First-principles data

Q: What does r²SCAN give for an O atom (bonded to 3 Zn; 3.21 Å from the defect) at an O vacancy (charge 0; the missing O was bonded to 4 Zn; nearest metals Zn at 1.6 Å, Zn at 1.7 Å, Zn at 1.8 Å, Zn at 2.0 Å and Zn at 3.4 Å) in amorphous In-Zn oxide (In:Zn = 1:5) (remark: such values missed their lab check; a learned potential made the glass)?
A: The nuclear quadrupole coupling constant C_Q of ¹⁷O is 4.62 MHz and the quadrupolar asymmetry parameter ηQ is 0.47.

Q: What does LAK on r2SCAN geometries give for an O atom (bonded to 1 In and 2 Ga; to 1 In, 2 Ga and 1 Zn without the defect; 2.08 Å from the defect) at an O vacancy (charge +2; the missing O was bonded to 3 Ga and 1 Zn; nearest metals Ga at 2.1 Å, Ga at 2.3 Å, Ga at 2.3 Å, Zn at 2.4 Å and Ga at 3.0 Å) in amorphous 1:3:2 indium-gallium-zinc oxide (remark: such values missed their lab check; a learned potential made the glass)?
A: The nuclear quadrupole coupling constant C_Q of ¹⁷O is 5.13 MHz.

Q: What does LAK on r2SCAN geometries give for an O atom (bonded to 1 In and 2 Ga; 3.20 Å from the defect) at an O vacancy holding two H (charge 0; as two H on metals; the missing O was bonded to 3 Ga; nearest metals Ga at 2.1 Å, Ga at 2.3 Å, Ga at 2.9 Å, Zn at 3.0 Å and Ga at 3.2 Å) in amorphous 1:4:1 indium-gallium-zinc oxide (remark: such values missed their lab check; a learned potential made the glass; includes a lasting rearrangement of the glass)?
A: The nuclear quadrupole coupling constant C_Q of ¹⁷O is 5.57 MHz.

Task: estimate the r²SCAN result for an O atom (bonded to 2 In and 1 Zn; 3.74 Å from the defect) at interstitial H (charge -1; as H on metal; nearest metals Zn at 1.7 Å, In at 2.1 Å, In at 2.2 Å, In at 3.0 Å and In at 3.0 Å) in amorphous indium-zinc oxide (2:1 In:Zn) (remark: such values missed their lab check; a learned potential made the glass; usually not the lowest form at this charge).
Answer: nuclear quadrupole coupling constant C_Q of ¹⁷O 3.16 MHz and quadrupolar asymmetry parameter ηQ 0.59

Task: estimate the r²SCAN result for an O atom (bonded to 1 Ga and 3 Zn; 3.65 Å from the defect) at an O vacancy holding one H (charge +1; as H on metal; the missing O was bonded to 1 Ga and 2 Zn; nearest metals Zn at 1.8 Å, Ga at 1.8 Å, Ga at 2.8 Å, Zn at 2.9 Å and Zn at 3.4 Å) in amorphous 1:3:6 indium-gallium-zinc oxide (remark: such values missed their lab check; a learned potential made the glass).
Answer: nuclear quadrupole coupling constant C_Q of ¹⁷O 5.54 MHz and quadrupolar asymmetry parameter ηQ 0.53

Q: What does LAK on r2SCAN geometries give for an O atom (bonded to 1 In and 2 Ga; 3.92 Å from the defect) at interstitial H (charge +1; as a hydroxyl; nearest metals Ga at 2.4 Å, In at 2.8 Å, Ga at 2.8 Å, In at 3.0 Å and Ga at 3.1 Å) in amorphous indium-gallium oxide (1:2 In:Ga) (remark: such values missed their lab check; a learned potential made the glass)?
A: The nuclear quadrupole coupling constant C_Q of ¹⁷O is 4.38 MHz.

Task: estimate the LAK on r2SCAN geometries result for an O atom (bonded to 3 In and 1 Ga; 2.75 Å from the defect) at an O vacancy (charge +2; the missing O was bonded to 3 Ga; nearest metals Ga at 1.6 Å, Ga at 2.1 Å, Ga at 2.7 Å, Ga at 2.7 Å and In at 3.2 Å) in amorphous InGaZnO4 (cooled at 3 K/ps) (remark: such values missed their lab check; a learned potential made the glass; includes a lasting rearrangement of the glass).
Answer: nuclear quadrupole coupling constant C_Q of ¹⁷O 2.77 MHz

Task: estimate the r²SCAN result for an O atom (bonded to 3 In and 1 Ga; 3.09 Å from the defect) (the higher in coupling of 2 such) at an O vacancy holding one H (charge +1; as H on metal; the missing O was bonded to 2 In and 1 Ga; nearest metals Ga at 1.9 Å, In at 2.1 Å, In at 2.7 Å, In at 3.3 Å and In at 3.5 Å) in amorphous indium-gallium oxide (2:1 In:Ga) (remark: such values missed their lab check; a learned potential made the glass).
Answer: nuclear quadrupole coupling constant C_Q of ¹⁷O 2.61 MHz and quadrupolar asymmetry parameter ηQ 0.67

Q: What does r2SCAN with semicore states give for an O atom (bonded to 1 In, 1 Ga and 1 Zn at 1.82 to 2.10 Å) in amorphous 3:2:1 indium-gallium-zinc oxide (pristine structure from quench run 7) (remark: such values missed their lab check; a learned potential made the glass)?
A: The nuclear quadrupole coupling constant C_Q of ¹⁷O is 4.65 MHz.

Q: What does LAK on r2SCAN geometries give for an O atom (bonded to 2 In and 2 Zn at 1.98 to 2.33 Å) in amorphous 5:1:6 indium-gallium-zinc oxide (pristine structure from quench run 5) (remark: such values missed their lab check; a learned potential made the glass)?
A: The nuclear quadrupole coupling constant C_Q of ¹⁷O is 1.78 MHz.

Q: What does HSE06 on r2SCAN geometries give for an O atom (of a hydroxyl; neighbours In at 2.16 Å (which has 6 O), In at 2.20 Å (6 O), In at 2.36 Å (6 O); H at 0.975 Å; 0.98 Å from the defect) at interstitial H (charge +1; as a hydroxyl; nearest metals In at 2.5 Å, Zn at 2.6 Å, In at 2.6 Å, Zn at 2.7 Å and Zn at 2.8 Å) in amorphous 2:1:3 indium-gallium-zinc oxide (remark: such values missed their lab check; a learned potential made the glass)?
A: The nuclear quadrupole coupling constant C_Q of ¹⁷O is -5.95 MHz and the quadrupolar asymmetry parameter ηQ is 0.68.

Q: What does LAK on r2SCAN geometries give for an O atom (bonded to 2 In and 2 Zn; 3.07 Å from the defect) at interstitial H (charge -1; as H on metal; nearest metals Zn at 1.7 Å, Zn at 1.8 Å, Zn at 2.8 Å, Zn at 3.0 Å and In at 3.0 Å) in amorphous 1:1:2 indium-gallium-zinc oxide (remark: such values missed their lab check; a learned potential made the glass; usually not the lowest form at this charge)?
A: The nuclear quadrupole coupling constant C_Q of ¹⁷O is 2.36 MHz.